the gas-phase dissociative ionization e⁻ + CH2BrI → CH2I + Br⁺ + 2 e⁻ | r2SCAN-D4//ωB97X-D3(BJ) | minimum energy thermochemically required for the reaction at 0 K 14.42 eV
short-circuited Pt(001)/PbTiO₃(001)/Pt(001) capacitor with a tetragonal P4mm film, 17 cation planes thick, ending in PbO, fcc Pt strained to fit the film, abrupt single-domain model, with La in place of all the outermost cations at its top interface, polarized toward the top interface | LDA on r2SCAN+rVV10 geometries (remark: the same calculation in HSE06 missed its lab check; carriers spilled into the film in r2SCAN+rVV10, so barriers and fields reflect a pinned band edge, not the interface) | electron barrier height for polarization directed away from the interface 0.88 eV | electron Schottky barrier height with polarization pointing toward the interface -0.41 eV | Schottky barrier for holes ΦBp (P away from the contact) 0.67 eV | depth of the valence-band maximum below the electrode Fermi level (P toward the interface) 1.96 eV
low-density amorphous structure of InGaZnO₄ at 5.24 grams per cubic centimetre, O atom (bonded to 2 In and 1 Ga; 3.82 Å from the defect) at an O vacancy holding one H (charge -1; as H on metal; the missing O was bonded to 2 In and 2 Zn; nearest metals In at 1.5 Å, In at 2.1 Å, Zn at 2.5 Å, Zn at 2.6 Å and Ga at 3.9 Å) | HSE06 on r2SCAN geometries (remark: such values missed their lab check; a learned potential made the glass; metals trap two of the electrons, and in HSE06 such forms are almost never as stable as charge +1) | C_Q(¹⁷O) 4.99 MHz
excess Co atom in non-crystalline Si₃N₄, charge state 0, averaged over the lowest-energy site in each cell | DD-PBE0 on r2SCAN geometries (remark: not checked against measurements; a learned potential made the glass; the guest binds to a flaw of the glass in some cells) | E_sol (ref. free Co atom) -2.52 eV
shorted metal-ferroelectric-metal structure of Pca2_1 Hf₀.₅Zr₀.₅O₂(001) with W(110) as top and bottom electrodes, down-polarized monodomain film of 8 cation planes, chemically ordered, abrupt contacts, mismatch taken up by straining the bcc W, cubic fluorite as the zero of P, top contact with a complete Al layer replacing the outermost cations and 1/2 O missing per cation replaced | TASK on r2SCAN+rVV10 geometries (remark: not checked against measurements) | internal electric field along the film normal (positive along the polarization) -2.7 MV/cm
pair of neutral Mn and Se atoms in vacuum, most stable electronic state found, E = 0 for the dissociated atoms | scalar-relativistic Hartree-Fock (remark: not checked against measurements) | E_int at R = 2 Å 0.254 eV
abstraction reaction Al(CH₃)₂Cl + OH → Al(CH₂)(CH₃)Cl + H₂O in the gas phase | ωB97M-V//ωB97X-D3(BJ) (remark: this method missed its lab check on activation energies; the saddle lies below the separated products) | enthalpy of activation at 298 K (doublet pathway, from separated reactants) -103.0 kJ/mol
Cl adsorbed on clean Ni(111), coverage 19.2 nm⁻², in-plane supercell area: 0.62 nm2 | r2SCAN+rVV10 (remark: a lower structure may exist; a rebuilt layer, which a real surface needn't reach; from a provisional projection) | initial mean ICOHP of intact Ni–Ni backbonds, surface Ni later bonded to 2 added Cl -1.06 eV | ⟨ICOHP⟩ of intact Ni–Ni backbonds, after modification, surface Ni with 2 added Cl -0.97 eV